Calculated properties

We ran EV93 on Al$_{3}$Ga$_{2}$BAs$_{6}$ [Cm, #8] (-1.2% biaxial strain in the (010) plane) and found that its hole conductivity effective mass (directional harmonic mean) is 0.299 m0.

When S (elemental sulfur) [P2$_{1}$/c, #14] is calculated with GLLB-SC, the hole conductivity effective mass (directional harmonic mean) is 1.776 m0.